DFT results

Compound  Symmetry  Functional  Result
La10Sn4N3  I4/mmm, No. 139  r²SCAN  states at Fermi level with spin-orbit coupling 0.66 per eV per atom
Ti4Nb3Pt2  P-3m1  r²SCAN  states at Fermi level with spin-orbit coupling 0.56 per eV per atom; cohesive energy with spin-orbit coupling 5.86 eV/atom
Sr2Pd2Pb  C2/c, No. 15  r²SCAN  states at Fermi level with spin-orbit coupling 0.55 per eV per atom
La2AgAu4Zn3  P-4m2, No. 115  r²SCAN  states at Fermi level with spin-orbit coupling 0.56 per eV per atom